Computed values

[DFT (LDA)] KOsOCl₄ (P-1): net magnetic moment μ = 0.00 μ_B/atom
[r2SCAN+rVV10] CrGe₂F₆ (P-1), 2D sheet, layer count 2: net magnetic moment μ = 0.44 μ_B/atom
[DFT-r2SCAN] SrVZnF6 (P312), (11-20) surface, 5.4 Å film: net magnetic moment μ = 0.33 μ_B/atom
[DFT-HSE06] Sc₂MnGe₂ (P4/mbm) (remark: not the ground state): net magnetic moment μ = 0.83 μ_B/atom
[DFT-r2SCAN] IrCo₂Ni₂Al₅ (110) surface (P4mm), 4.1 Å thick film: net magnetic moment μ = 0.33 μ_B/atom
[DFT-HSE06] Ru₅Co₃ (11-20) surface (P3m1), 6.6 Å thick film (remark: doubtful: the cells may be in different spin or electronic states, so their differences needn't come from the stated change): net magnetic moment μ = 1.26 μ_B/atom
[vdW-DF-cx] V2Mo2S4Te3Se (Pm): net magnetic moment μ = 0.12 μ_B/atom
[DFT-r2SCAN] Co₂CuAl₂ (Fmmm): net magnetic moment μ = 0.55 μ_B/atom